* quartz (SiO2) (P3_221, trigonal), silver at the silicon position, charge -2, spin 1/2, about C2 symmetry, nucleus: O with 1 Si at 1.56 Å and 1 Ag at 1.99 Å, 1.99 Å from the atom with the most spin, mean of 2 alike: r2SCAN on HSE06 geometries (remark: in a test radical the isotropic part was over 25% off the all-electron value) isotropic hyperfine parameter a for ¹⁷O -38.9 MHz, anisotropic ¹⁷O hyperfine coupling constant b (A∥ = a + 2b) -19.1 MHz
* zincite (ZnO), defect pair of the zinc vacancy and silicon at the zinc position, charge +2, spin 1, about Cs symmetry, nucleus: O with 3 Zn at 1.88 to 1.92 Å, 3.44 Å from the atom with the most spin: PBEsol on HSE06 geometries isotropic hyperfine parameter a for ¹⁷O -4.57 MHz, anisotropic ¹⁷O hyperfine coupling constant b (A∥ = a + 2b) -8.17 MHz, nuclear quadrupole coupling constant of ¹⁷O 1.67 MHz, atomic spin population (Voronoi partitioning) 0.118 electrons
* monoclinic HfO2 (P2_1/c, monoclinic), tungsten interstitial, charge -3, spin 1/2, about C1 symmetry, nucleus: O with 3 Hf at 2.05 to 2.09 Å, 3.0 Å from the atom with the most spin: r2SCAN on HSE06 geometries (remark: this charge is never the stable one; in a test radical the isotropic part was over 25% off the all-electron value) isotropic hyperfine parameter a for ¹⁷O -40.3 MHz, anisotropic ¹⁷O hyperfine coupling constant b (A∥ = a + 2b) -8.10 MHz
* m-ZrO2, titanium at the zirconium position, charge +2, spin 1, about C1 symmetry, nucleus: O with 3 Zr at 2.04 to 2.16 Å, 2.78 Å from the atom with the most spin: PBEsol on HSE06 geometries (remark: a lower, rearranged state exists) isotropic hyperfine parameter a for ¹⁷O -2.02 MHz, anisotropic ¹⁷O hyperfine coupling constant b (A∥ = a + 2b) -4.12 MHz, nuclear quadrupole coupling constant of ¹⁷O 0.95 MHz, atomic spin population (Voronoi partitioning) 0.052 electrons
* MgO (Fm-3m, cubic), magnesium vacancy, charge +1, spin 3/2, about C2v symmetry, nucleus: O with 6 Mg at 2.07 to 2.15 Å, 2.95 Å from the atom with the most spin, mean of 4 alike: PBEsol on HSE06 geometries (remark: HSE06, which gave the structure, may spread the hole too far) isotropic hyperfine parameter a for ¹⁷O -0.33 MHz, anisotropic ¹⁷O hyperfine coupling constant b (A∥ = a + 2b) -2.02 MHz, nuclear quadrupole coupling constant of ¹⁷O -0.66 MHz, atomic spin population (Voronoi partitioning) 0.039 electrons
* β-Ga2O3 (C2/m, monoclinic), magnesium at the gallium position, charge +1, spin 1, on the Ga site with 6 O at a mean 2.00 Å, about C1 symmetry, nucleus: O with 2 Ga at 1.90 Å and 1 Mg at 2.07 Å, 3.0 Å from the atom with the most spin: r2SCAN on HSE06 geometries (remark: in a test radical the isotropic part was over 25% off the all-electron value) isotropic hyperfine parameter a for ¹⁷O -43.8 MHz, anisotropic ¹⁷O hyperfine coupling constant b (A∥ = a + 2b) -40.0 MHz
* InGaZnO4 (P2/m, monoclinic), oxygen–gallium divacancy, Ga and Zn ordered in rows, charge 0, spin 1/2, on the O site with 2 Ga and 2 Zn at a mean 1.99 Å, about C1 symmetry, nucleus: O with 1 Ga at 1.88 Å and 1 Zn at 1.99 Å, with the most spin: r2SCAN on HSE06 geometries (remark: in a test radical the isotropic part was over 25% off the all-electron value) isotropic hyperfine parameter a for ¹⁷O -86.4 MHz, anisotropic ¹⁷O hyperfine coupling constant b (A∥ = a + 2b) -106 MHz
* cubic In2O3, defect pair of the hydrogen interstitial and the fluorine interstitial, charge +1, spin 1/2, about C1 symmetry, nucleus: O with 4 In at 2.09 to 2.40 Å, 2.45 Å from the atom with the most spin: DD-PBE0 on HSE06 geometries (remark: the defect's images may have set the spin's place) isotropic hyperfine parameter a for ¹⁷O -27.0 MHz, anisotropic ¹⁷O hyperfine coupling constant b (A∥ = a + 2b) -67.0 MHz, nuclear quadrupole coupling constant of ¹⁷O -7.04 MHz, atomic spin population (Voronoi partitioning) 0.412 electrons
* sinoite (Si2N2O), defect pair of the hydrogen interstitial and the oxygen vacancy, charge -2, spin 1/2, about C1 symmetry, nucleus: O with 2 Si at 1.62 to 1.64 Å, 3.73 Å from the atom with the most spin: PBEsol on HSE06 geometries isotropic hyperfine parameter a for ¹⁷O -8.53 MHz, anisotropic ¹⁷O hyperfine coupling constant b (A∥ = a + 2b) -2.22 MHz, nuclear quadrupole coupling constant of ¹⁷O -4.69 MHz, atomic spin population (Voronoi partitioning) 0.027 electrons
* α-Al2O3, oxygen vacancy, charge -1, spin 1/2, about C1 symmetry, nucleus: O with 4 Al at 1.84 to 1.95 Å, 3.15 Å from the atom with the most spin: r2SCAN on HSE06 geometries (remark: this charge is never the stable one; in a test radical the isotropic part was over 25% off the all-electron value) isotropic hyperfine parameter a for ¹⁷O -27.9 MHz, anisotropic ¹⁷O hyperfine coupling constant b (A∥ = a + 2b) -2.46 MHz
* HfZrO4 (Pc), interstitial O next to interstitial O, polar orthorhombic phase, Hf and Zr in alternate (001) planes, charge +1, spin 1/2, about C1 symmetry, nucleus: O with 2 Hf at 2.04 to 2.15 Å and 1 Zr at 2.19 Å, 2.44 Å from the atom with the most spin: DFT-HSE06 (remark: this charge is never the stable one) isotropic hyperfine parameter a for ¹⁷O -6.73 MHz, anisotropic ¹⁷O hyperfine coupling constant b (A∥ = a + 2b) -9.12 MHz, nuclear quadrupole coupling constant of ¹⁷O 1.32 MHz, electric field gradient asymmetry parameter 0.79, atomic spin population (Voronoi partitioning) 0.051 electrons, l = 0 projected spin population in the atom's PAW sphere 0.001 electrons
* rutile TiO2 (P4_2/mnm, tetragonal), titanium vacancy, charge -3, spin 1/2, about C1 symmetry, nucleus: O with 3 Ti at 1.89 to 2.06 Å, 2.83 Å from the atom with the most spin: DFT-HSE06 (remark: this charge is never the stable one) isotropic hyperfine parameter a for ¹⁷O -4.03 MHz, anisotropic ¹⁷O hyperfine coupling constant b (A∥ = a + 2b) -3.92 MHz, nuclear quadrupole coupling constant of ¹⁷O 1.79 MHz, electric field gradient asymmetry parameter 0.76, atomic spin population (Voronoi partitioning) 0.021 electrons, l = 0 projected spin population in the atom's PAW sphere 0.001 electrons
* rutile GeO2, germanium vacancy, charge -1, spin 1/2, about Cs symmetry, nucleus: O with 1 O at 1.33 Å and 2 Ge at 1.93 to 2.03 Å, 1.33 Å from the atom with the most spin: PBEsol on HSE06 geometries (remark: the state is in doubt) isotropic hyperfine parameter a for ¹⁷O -8.71 MHz, anisotropic ¹⁷O hyperfine coupling constant b (A∥ = a + 2b) -32.2 MHz, nuclear quadrupole coupling constant of ¹⁷O -11.7 MHz, atomic spin population (Voronoi partitioning) 0.178 electrons
* hexagonal La2O3, carbon at the lanthanum position, charge +3, spin 1, about C1 symmetry, nucleus: O with 5 La at 2.70 to 2.79 Å and 2 O at 2.94 to 2.99 Å, with the most spin: DFT-HSE06 (remark: a lower, rearranged state exists; not fully relaxed) isotropic hyperfine parameter a for ¹⁷O -19.3 MHz, anisotropic ¹⁷O hyperfine coupling constant b (A∥ = a + 2b) -64.0 MHz, nuclear quadrupole coupling constant of ¹⁷O -16.2 MHz, electric field gradient asymmetry parameter 0.02, atomic spin population (Voronoi partitioning) 0.913 electrons, l = 0 projected spin population in the atom's PAW sphere 0.012 electrons